DFT results

Ni4PdTi (F-43m, #216)
functional: PET-OMat-S (machine-learned potential)
volume: 12.3 Å³ per atom

chalcopyrite GeMgP2, +2% (001) biaxial strain
functional: PBEsol
volume: 22.1 Å³ per atom